Compound  Theory  Remark  Activation barrier from the separately adsorbed reactants [eV]
Ta(CH₃O)₂(a) + H(a) → Ta(CH₃O)(a) + CH₃OH(a) on an ε-TaN(101̄1) slab terminated by N atoms  RPBE//rev-vdW-DF2  the saddle is only one stage's, and another may be higher; DFT didn't follow the whole path  2.37